Simulation summary

hybrid DFT (HSE06) gives Hg3Cd3SeTe5 in P3m1 a calculated smallest direct gap of 0.202 eV.
r²SCAN+SOC predicts that tetragonal V8Pd in No. 139 (pressurized to 4.5 GPa) has a volume of 13.1 Å³/atom.